First-principles data

Task: estimate the r²SCAN+rVV10 result for H2 adsorbed on a full inhibitor layer of ethanol (bound by EtOH + OH* → C2H5O* + H2O; 3.4 per nm²) on a-MoO₃ surface (4.1 OH nm⁻²) representing the native oxide of molybdenum (supercell area of 1.46 nm²) (remark: this method missed its lab check on layers' densities and losses; one patch of a glass that a learned potential made).
Answer: molecular adsorption energy (negative if bound) -0.15 eV

Q: What does rev-vdW-DF2//r²SCAN+rVV10 give for bis(ethylcyclopentadienyl)ruthenium adsorbed on a full inhibitor layer of octylphosphonic acid (bound by OctPO3H2 → PC8H18O3* + ½ H2; 5.4 per nm²) on bare Cu(111) slab (supercell area of 1.48 nm²) (remark: not checked against measurements)?
A: The molecular adsorption energy (negative if bound) is -0.42 eV.

Task: estimate the optB88-vdW//r²SCAN+rVV10 result for tetrakis(dimethylamido)hafnium adsorbed on a full inhibitor layer of HCOOH (bound by HCOOH + OH* → CHO2* + H2O; 6.7 per nm²), less one molecule per cell, on amorphous HfO2 with 6.7 OH per nm² (1.19 nm² cell) (remark: not checked against measurements; one patch of a glass that a learned potential made).
Answer: molecular adsorption energy (negative if bound) -1.41 eV

Task: estimate the HSE06-D3(BJ)//r²SCAN+rVV10 result for tetrakis(dimethylamido)zirconium adsorbed on a full inhibitor layer of butanethiol (bound by BuSH + OH* → C4H9S* + H2O; 3.0 per nm²) on hydroxylated monoclinic ZrO2(-111), with 4.5 bridging OH per nm² (1.33 nm² cell) (remark: not checked against measurements).
Answer: molecular adsorption energy (negative if bound) -1.08 eV

Q: What does r²SCAN+rVV10 give for bis(ethylcyclopentadienyl)ruthenium adsorbed on a full inhibitor layer of pentanenitrile (bound by BuCN → C5H8N* + ½ H2; 2.8 per nm²), less one molecule per cell, on clean TiN(100) (supercell area of 1.78 nm²) (remark: not checked against measurements; its electronic state is in doubt)?
A: The molecular adsorption energy (negative if bound) is -1.41 eV.

Task: estimate the rev-vdW-DF2//r²SCAN+rVV10 result for Mo(CO)6 adsorbed on a full inhibitor layer of iodoethane (bound by EtI → C2H5* + I*; 2.6 per nm²), less one molecule per cell, on bare Mo(110) slab (supercell area of 1.54 nm²) (remark: not checked against measurements; it binds more strongly between the inhibitors).
Answer: molecular adsorption energy (negative if bound) -0.53 eV

Task: estimate the r²SCAN+rVV10 result for bis(cyclopentadienyl)cobalt adsorbed on a full inhibitor layer of acetylacetone (enol) (bound by Hacac → C5H7O2* + ½ H2; 2.5 per nm²), less one molecule per cell, on bare Ru(0001) (1.57 nm² cell) (remark: not checked against measurements).
Answer: molecular adsorption energy (negative if bound) -1.11 eV

Task: estimate the rev-vdW-DF2//r²SCAN+rVV10 result for bis(diethylamino)silane adsorbed on a full inhibitor layer of butanethiol (bound by BuSH → C4H9S* + ½ H2; 6.1 per nm²), less one molecule per cell, on bare W(110) slab (supercell area of 1.48 nm²) (remark: not checked against measurements; the reference layer relaxed to a lower form).
Answer: molecular adsorption energy (negative if bound) -0.55 eV

Task: estimate the r²SCAN+rVV10 result for bis(ethylbenzene)molybdenum adsorbed on clean (001) surface of C54-TiSi₂ (supercell area of 1.57 nm²) (remark: not checked against measurements; a structure isn't fully relaxed; the adsorbed molecule has a nearly broken bond; the slab has a lower form).
Answer: molecular adsorption energy (negative if bound) -2.78 eV

Q: What does r²SCAN+rVV10 give for HfCl4 adsorbed on a full inhibitor layer of 3-hexyne (bound by hexyne → C6H9* + ½ H2; 3.2 per nm²) on bare c-TaN(100) (distorted) (supercell area of 1.54 nm²) (remark: not checked against measurements; the ideal slab's distortion is peculiar to this cell)?
A: The molecular adsorption energy (negative if bound) is -0.50 eV.

Task: estimate the ωB97M-V//r²SCAN+rVV10 result for bis(cyclopentadienyl)ruthenium adsorbed on amorphous SiO₂ with 4.1 × 10¹⁴ F atoms/cm² (supercell area of 1.45 nm²) (remark: not checked against measurements; one patch of a glass that a learned potential made; the slab has a lower form).
Answer: molecular adsorption energy (negative if bound) -0.68 eV

Q: What does HSE06-D3(BJ)//r²SCAN+rVV10 give for MoO2Cl2 adsorbed on a full inhibitor layer of acetic acid (bound by AcOH + OH* → C2H3O2* + H2O; 5.4 per nm²) on amorphous Al2O3 with 7.2 OH per nm² (1.11 nm² cell) (remark: not checked against measurements; one patch of a glass that a learned potential made; the reference layer relaxed to a lower form; the slab has a lower form)?
A: The molecular adsorption energy (negative if bound) is -0.96 eV.

Q: What does HSE06-D3(BJ)//r²SCAN+rVV10 give for tetrakis(ethylmethylamido)hafnium adsorbed on (0001)-oriented wurtzite ZnO with a hydroxyl-terminated surface carrying 5.6 bridged OH groups/nm² (supercell area of 1.08 nm²) (remark: not checked against measurements; includes a rearrangement of the surface; the polar slab has an unscreened field)?
A: The molecular adsorption energy (negative if bound) is -3.34 eV.

Task: estimate the HSE06-D3(BJ)//r²SCAN+rVV10 result for RuO4 adsorbed on rutile SnO₂(110) terminated by 4.7 terminal and 4.7 bridging OH groups per nm² (supercell area of 1.29 nm²) (remark: not checked against measurements; sensitive to the slab's thickness).
Answer: molecular adsorption energy (negative if bound) -0.52 eV

Task: estimate the rev-vdW-DF2//r²SCAN+rVV10 result for H2O adsorbed on a full inhibitor layer of octylphosphonic acid (bound by OctPO3H2 + NH2* → PC8H18O3* + NH3; 4.3 per nm²) on amorphous Si3N4 with 4.3 NH2 and 4.3 NH per nm² (1.16 nm² cell) (remark: r2SCAN+rVV10 missed its lab check on layers' densities and losses; one patch of a glass that a learned potential made; the slab has a lower form).
Answer: molecular adsorption energy (negative if bound) -0.07 eV

Task: estimate the HSE06-D3(BJ)//r²SCAN+rVV10 result for RuO4 adsorbed on H-terminated Si(110) (one H per top-layer Si atom) (supercell area of 1.25 nm²) (remark: not checked against measurements; a lower, reacted state exists; an electron probably moves on adsorption).
Answer: molecular adsorption energy (negative if bound) -0.36 eV

Task: estimate the HSE06-D3(BJ)//r²SCAN+rVV10 result for bis(ethylbenzene)molybdenum adsorbed on amorphous WO₃ surface bearing 4.1 OH groups per square nanometer, a model of the native oxide on W metal (supercell area of 1.46 nm²) (remark: not checked against measurements; an electron probably moves on adsorption; its electronic state is in doubt; one patch of a glass that a learned potential made; the adsorbed molecule is an ion).
Answer: molecular adsorption energy (negative if bound) -1.54 eV

Task: estimate the HSE06-D3(BJ)//r²SCAN+rVV10 result for tetrakis(dimethylamido)hafnium adsorbed on a full inhibitor layer of acetic acid (bound by AcOH + OH* → C2H3O2* + H2O; 5.6 per nm²), less one molecule per cell, on native copper oxide modeled as Cu₂O(100) with 5.6 bridging OH nm⁻² (supercell area of 1.43 nm²) (remark: not checked against measurements).
Answer: molecular adsorption energy (negative if bound) -0.30 eV

Task: estimate the optB88-vdW//r²SCAN+rVV10 result for H2 adsorbed on AlN(0001), with NH2 on three in four of the top Al atoms and NH3 on the rest, carrying the product of Ru(chd)(CO)3 → Ru(chd)(CO)2* + CO (supercell area of 1.00 nm²) (remark: not checked against measurements; the polar slab has an unscreened field).
Answer: molecular adsorption energy (negative if bound) -0.37 eV

Q: What does rev-vdW-DF2//r²SCAN+rVV10 give for HfCl4 adsorbed on a full inhibitor layer of aniline (bound by aniline + OH* → C6H6N* + H2O; 3.3 per nm²) on hydroxylated (0001) face of hexagonal La₂O₃ at an areal OH density of 10.0 nm⁻² (supercell area of 1.20 nm²) (remark: not checked against measurements; the slab has a lower form; the surface has many forms, and lower ones may exist)?
A: The molecular adsorption energy (negative if bound) is -0.53 eV.

Q: What does HSE06-D3(BJ)//r²SCAN+rVV10 give for SiCl4 adsorbed on H-covered Si₀.₅Ge₀.₅(100)-(2×1) in which both atoms of every dimer carry one H each (supercell area of 1.22 nm²) (remark: not checked against measurements; one random arrangement of the alloy)?
A: The molecular adsorption energy (negative if bound) is -0.49 eV.

Task: estimate the rev-vdW-DF2//r²SCAN+rVV10 result for MoCl5 adsorbed on a full inhibitor layer of butanethiol (bound by BuSH → C4H9S* + ½ H2; 7.0 per nm²), less one molecule per cell, on bare Rh(111) slab (supercell area of 0.99 nm²) (remark: not checked against measurements; its electronic state is in doubt; r2SCAN+rVV10's magnetism here may be an artefact; the adsorbed precursor is ionized, so this holds only at about one per cell; the reference layer relaxed to a lower form).
Answer: molecular adsorption energy (negative if bound) -1.19 eV

Task: estimate the optB88-vdW//r²SCAN+rVV10 result for bis(ethylcyclopentadienyl)ruthenium adsorbed on a full inhibitor layer of aniline (bound by aniline → C6H6N* + ½ H2; 4.3 per nm²), less one molecule per cell, on clean NiAl(110) (supercell area of 0.92 nm²) (remark: not checked against measurements; crowded by its periodic images).
Answer: molecular adsorption energy (negative if bound) -1.08 eV

Task: estimate the ωB97M-V//r²SCAN+rVV10 result for H2 adsorbed on a full inhibitor layer of ethanol (bound by EtOH + OH* → C2H5O* + H2O; 4.7 per nm²) on non-crystalline Ta₂O₅ with 4.7 surface OH groups per square nanometer (supercell area of 1.27 nm²) (remark: r2SCAN+rVV10 missed its lab check on layers' densities and losses; one patch of a glass that a learned potential made; the slab has a lower form).
Answer: molecular adsorption energy (negative if bound) -0.11 eV